Simulation summary

When the (11-20) surface of Ga2AlSbAs2 (space group P3m1) (8.3 Å film) is calculated with PBEsol, the ⟨dNN⟩ is 2.481 Å, the vertical distance between the film's topmost and bottommost nuclei is 7.274 Å and the shortest interatomic distance is 2.430 Å. We ran PBEsol on the (112̄0) face of MgZnSSe (space group R3m) (4.0 Å film) and found that its ⟨dNN⟩ is 2.318 Å, its vertical distance between the film's topmost and bottommost nuclei is 2.572 Å and its shortest interatomic distance is 2.226 Å. We ran r²SCAN on the (100) surface of MnSeO3 (space group Pnma) (6.0 Å film) (remark: not the ground state) and found that its ⟨dNN⟩ is 1.793 Å, its vertical distance between the film's topmost and bottommost nuclei is 4.907 Å and its shortest interatomic distance is 1.709 Å. We ran PBEsol on the (010) surface of TaMo3N4 (space group C2/m) (4.3 Å film) and found that its ⟨dNN⟩ is 2.079 Å, its vertical distance between the film's topmost and bottommost nuclei is 2.704 Å and its shortest interatomic distance is 2.044 Å. We ran PBEsol on the (112̄0) face of WMoN₂ (space group P3m1) (4.4 Å film) and found that its ⟨dNN⟩ is 1.956 Å, its vertical distance between the film's topmost and bottommost nuclei is 3.165 Å and its shortest interatomic distance is 1.917 Å. We ran PBE on the (100) face of Zn₂CdO₃ (space group Cmc2₁) (10.2 Å film) and found that its ⟨dNN⟩ is 1.982 Å, its vertical distance between the film's topmost and bottommost nuclei is 8.785 Å and its shortest interatomic distance is 1.873 Å. When the (0001) face of Mo₃InSe₃ (space group P6₃/m) (4.5 Å film) is calculated with LDA, the ⟨dNN⟩ is 2.548 Å, the vertical distance between the film's topmost and bottommost nuclei is 2.394 Å and the shortest interatomic distance is 2.493 Å. When the (010) face of HfTi₃N₄ (space group C2/m) (4.6 Å film) is calculated with PBE, the ⟨dNN⟩ is 2.058 Å, the vertical distance between the film's topmost and bottommost nuclei is 3.039 Å and the shortest interatomic distance is 2.021 Å.